{"compound": "CoAl2TeO8", "space_group": "Cmmm", "method": "r²SCAN+U shifted to the HSE06 gap", "refractive index at 589 nm (along a)": 3.40, "refractive index at 589 nm (along b)": 2.17, "refractive index at 589 nm (along c)": 2.33}
{"compound": "GeTeSe", "space_group": "P21/m", "method": "r²SCAN+rVV10", "field gradient Vzz (Se) [×10²¹ V/m²]": 8.23, "field gradient's asymmetry (Se)": 0.73}
{"compound": "BaSrNb2O6", "space_group": "P4/mmm", "method": "HSE06", "theoretical band gap [eV]": 0.00}
{"compound": "SrCuTe2O6", "space_group": "C2/c", "method": "r2SCAN", "nearest neighbours (Te–O) [Å]": 1.84, "nearest neighbours (Cu–O) [Å]": 1.93, "nearest neighbours (Sr–O) [Å]": 2.58}
{"compound": "MoSnCsF6", "space_group": "Imma", "method": "r²SCAN+U", "nearest neighbours (Mo–F) [Å]": 2.05, "nearest neighbours (Sn–F) [Å]": 2.32, "nearest neighbours (Cs–F) [Å]": 3.16}
{"compound": "K2S2 (potassium disulfide)", "space_group": "P-62m", "method": "HSE06", "theoretical band gap [eV]": 2.57}
{"compound": "KNa5Br6", "space_group": "C2/m", "method": "r²SCAN+rVV10", "electron density of states mass [m_e]": 0.34, "effective density of conduction states at 300 K [per cm³]": 4.9e+18, "distance to the next conduction band [eV]": 1.81, "hole mass [m_e]": 2.7, "hole density of states mass [m_e]": 3.8, "effective density of valence states at 300 K [per cm³]": 1.9e+20}
{"compound": "AlAuLa2", "space_group": "P4/mmm", "method": "r2SCAN", "interband ε2 (3 eV)": 8.0, "interband ε2 (5 eV)": 7.3}
{"compound": "NbAg3Cl8", "space_group": "C222", "method": "r²SCAN+rVV10", "energy above hull [meV/atom]": 57, "cohesive energy [eV/atom]": 3.30, "density [g/cm³]": 3.81}
{"compound": "GaMo2C", "space_group": "R3m", "method": "r2SCAN", "shear modulus [GPa]": 119, "Young's modulus [GPa]": 299, "Poisson ratio": 0.26, "density [g/cm³]": 8.64, "hydrostatic bulk modulus [GPa]": 209, "universal anisotropy index": 0.26, "lab value": "GaMo2C (P63/mmc): density 8.79 g/cm³ (theoretical density from lattice parameters)"}
{"compound": "AgCu7", "space_group": "C2/m", "method": "r2SCAN", "shear modulus [GPa]": 46.6, "Young's modulus [GPa]": 127, "Poisson ratio": 0.36, "density [g/cm³]": 9.41, "hydrostatic bulk modulus [GPa]": 152, "universal anisotropy index": 2.2}
{"compound": "BaSrMgSbP", "space_group": "Cmc21", "method": "r²SCAN+rVV10", "mean Bader charge (Ba) [e]": 1.33, "mean Bader charge (Sr) [e]": 1.38, "mean Bader charge (Mg) [e]": 1.53, "mean Bader charge (Sb) [e]": -2.09, "mean Bader charge (P) [e]": -2.15}
{"compound": "SrPd2Cu3", "space_group": "P6/mmm", "method": "r2SCAN", "interband ε2 (0.5 eV)": 18, "interband ε2 (0.75 eV)": 33, "interband ε2 (1 eV)": 23, "interband ε2 (1.25 eV)": 29, "interband ε2 (1.5 eV)": 20, "interband ε2 (2 eV)": 12}
{"compound": "barium tetragermanate-type BaSi4O9", "space_group": "P321", "method": "r²SCAN shifted to the HSE06 gap", "onset of direct absorption at 1 per μm [eV]": 7.05, "theoretical onset above band gap [eV]": 0.60, "onset of direct absorption at 10 per μm [eV]": 8.68, "direct absorption at 589 nm [per μm]": 0.00, "efficiency of an ideal solar cell 0.5 μm thick by direct absorption [%]": 0.0}
{"compound": "Sn2CdMgP4", "space_group": "I-4", "method": "r²SCAN+rVV10", "elastic constant (C11) [GPa]": 92.0, "elastic constant (C12) [GPa]": 52.4, "elastic constant (C13) [GPa]": 53.8, "elastic constant (C33) [GPa]": 88.6, "elastic constant (C44) [GPa]": 41.5, "elastic constant (C66) [GPa]": 39.5}
{"compound": "RuNi3Y2", "space_group": "R-3m", "method": "r2SCAN", "reflectance (450 nm) [%]": 55, "reflectance (550 nm) [%]": 58, "reflectance (633 nm) [%]": 60, "reflectance (650 nm) [%]": 60}